Calculated properties

TiMoSi₄ [F222, orthorhombic] | phonons alone in PBEsol, at 300 K | electron mean free path λ (300 K): 9.4 nm
CrB-type ScSi [Cmcm] | phonons alone in PBEsol, at 300 K | electron mean free path λ (300 K): 9.3 nm
Hf₃Ti₂SnB₈ [P6̄m2, hexagonal] | phonons alone in PBEsol, at 300 K | electron mean free path λ (300 K): 26.2 nm
Mg6Pd3Sn [P4/mmm] | phonons alone in PBEsol, at 300 K | electron mean free path λ (300 K): 12.3 nm
Mg₂Ni₃Ge [R3̄m, rhombohedral] | phonons alone in PBEsol, at 300 K | electron mean free path λ (300 K): 15.2 nm
Na₂BaO [I4/mmm, tetragonal] | phonons alone in PBEsol, at 300 K | electron mean free path λ (300 K): 27.0 nm
Y₂Zn₁₅Al₂ [R3̄m, rhombohedral] | phonons alone in PBEsol, at 300 K | electron mean free path λ (300 K): 14.8 nm
Mg₂TiAlB₈ [P6/mmm, hexagonal] | phonons alone in PBEsol, at 300 K | electron mean free path λ (300 K): 24.6 nm
ScMg₃B₈ [P6/mmm, hexagonal] | phonons alone in PBEsol, at 300 K | electron mean free path λ (300 K): 14.7 nm
Na₃MgP [P4/nmm, tetragonal] | phonons alone in PBEsol, at 300 K | electron mean free path λ (300 K): 23.3 nm
AcNiGe₂Si [I4mm, tetragonal] | phonons alone in PBEsol, at 300 K | electron mean free path λ (300 K): 16.8 nm
ordered YGa₀.₅Al₂.₅ [Amm2, orthorhombic] | phonons alone in PBEsol, at 300 K | electron mean free path λ (300 K): 10.2 nm
Sc₃ZrN₄ [Pm3̄m, cubic] | phonons alone in PBEsol, at 300 K | electron mean free path λ (300 K): 16.7 nm
Sc₂HfAu₆ [I4/mmm, tetragonal] | phonons alone in PBEsol, at 300 K | electron mean free path λ (300 K): 12.0 nm
KBi2 [Fd-3m] | phonons alone in PBEsol, at 300 K | electron mean free path λ (300 K): 5.5 nm
rock-salt zirconium nitride [Fm3̄m, cubic] | phonons alone in PBEsol, at 300 K | electron mean free path λ (300 K): 6.2 nm
Sc₂CuN [P4/mmm, tetragonal] | phonons alone in PBEsol, at 300 K | electron mean free path λ (300 K): 8.4 nm
Na₃CaAg₈ [R3m, rhombohedral] | phonons alone in r²SCAN, at 300 K | electron mean free path λ (300 K): 18.0 nm
PtTe [R3̄m, rhombohedral] | phonons alone in PBEsol, at 300 K | electron mean free path λ (300 K): 9.3 nm
HoNbB₄ [P6/mmm, hexagonal] | phonons alone in PBEsol, at 300 K | electron mean free path λ (300 K): 25.9 nm